DFT results

Formula & System & Method & Ga-F distance (bond that the reaction breaks) [Å] & Ga-F Mayer bond order (bond that the reaction breaks) & Ga-Si distance (bond that the reaction forms) [Å] & Ga-Si Mayer bond order (bond that the reaction forms) & Si-F distance (bond that the reaction forms) [Å] & Si-F Mayer bond order (bond that the reaction forms) \\
\hline
precursor complex for the gas-phase GaF3 + SiHCl → Ga(SiHClF)F2 insertion & singlet state & ωB97X-D3(BJ) & 1.94 & 0.47 & 3.04 & 0.03 & 1.81 & 0.63 \\